Calculated properties

Q: What does DFT-PBEsol give for MgFePdPt (space group Pmmm) (2 + 2 superlattice)?
A: The average distance from Pd to its 12 nearest neighbors is 2.742 angstrom.

Task: estimate the DFT-PBEsol result for Co2 Fe1 Mn4 Pd4 Pt1 (space group P1) (superlattice with a 2 + 2 repeat) (remark: not the ground state).
Answer: average distance from Pd to its 12 nearest neighbors 2.691 angstrom

Task: estimate the DFT (r2SCAN) result for Pd1 Pt1 V1 (space group Pmmn) (superlattice with a 2 + 2 repeat).
Answer: average distance from Pd to its 12 nearest neighbors 2.728 angstrom